MnFe (110) (space group Pm$\bar{3}$m), film 5.9 angstroms in thickness / DFT-PBEsol (remark: doubtful: the cells may differ in a second way, such as a distortion that only some of them made, so their differences needn't come from the stated change) / density of states within about 0.2 eV of the Fermi level: 1.532 states/eV per atom
TiHfPb$_{2}$O$_{6}$ (space group I4mm), neutral H interstitial defect, simulation box of 30 atoms / DFT-PBE / largest shift of a host atom: 0.283 Å
AlBeB, slab model of the (110) surface, ~9 Å thick, outermost Al replaced by Zn / PBEsol+D3 (remark: doubtful) / density of states within about 0.2 eV of the Fermi level: 0.249 states/eV per atom
CsCl-type ZnMn, Zn-site Cd, sublattice concentration 1/16 / DFT (LDA) / density of states within about 0.4 eV of the Fermi level: 0.691 states/eV per atom / net spin moment of the cell: 0.000 μB / largest spin moment on one atom: 3.416 μB